Calculated properties

When monoclinic ZrCu2Al4 [P21/m] is calculated with DFT (r2SCAN), the states at the Fermi level per eV per atom of its element (Zr 4d) is 0.46, the states at the Fermi level per eV per atom of its element (Cu 3d) is 0.038 and the states at the Fermi level per eV per atom of its element (Al 3p) is 0.11.
We ran DFT (r2SCAN) on tetragonal Yb2AlSi2 [P4/mbm] and found that its states at the Fermi level per eV per atom of its element (Yb 5d) is 0.41, its states at the Fermi level per eV per atom of its element (Yb 4f) is 1.49, its states at the Fermi level per eV per atom of its element (Al 3p) is 0.17 and its states at the Fermi level per eV per atom of its element (Si 3p) is 0.27.
When Mg8PtSn2 [Immm] is calculated with DFT (r2SCAN), the states at the Fermi level per eV per atom of its element (Pt 5d) is 0.12, the states at the Fermi level per eV per atom of its element (Sn 5s) is 0.034 and the states at the Fermi level per eV per atom of its element (Sn 5p) is 0.41.
We ran DFT (r2SCAN) on monoclinic Sr3Zn4Ga2 [C2/m] and found that its states at the Fermi level per eV per atom of its element (Sr 4d) is 0.60, its states at the Fermi level per eV per atom of its element (Zn 3d) is 0.011, its states at the Fermi level per eV per atom of its element (Ga 4s) is 0.020 and its states at the Fermi level per eV per atom of its element (Ga 4p) is 1.11.